Simulation summary

| crystal | symmetry | method | remark | result |
|---|---|---|---|---|
| BaZrWO6 | #149 | CHGNet 0.3.0+D3(BJ) (machine-learned potential) | without LO-TO splitting | highest Γ-point phonon frequency 733 1/cm |
| Li2BaSiO4 (barium lithium orthosilicate) | #121 | DFT-r2SCAN | - | frequency of the lowest Γ-point optical mode (negative values denote imaginary frequencies) 128.4 1/cm; mean electronic dielectric constant ε∞ 2.996; long-wavelength index of refraction (isotropic average) 1.731; birefringence (ne − no) 0.019 |
| HfSi2GeO8 | #65 | DFT-PBEsol | - | frequency of the lowest Γ-point optical mode (negative values denote imaginary frequencies) 74.77 1/cm; mean electronic dielectric constant ε∞ 4.225; average κL at 300 K 11.93 W/(m·K); lattice thermal conductivity (κxx + κyy + κzz)/3 at 300 K with one isotope per element 12.05 W/(m·K); long-wavelength index of refraction (isotropic average) 2.055 |
| ScNi4Pb | #65 | DFT-r2SCAN | - | cell volume per atom 14.8 Å³/atom |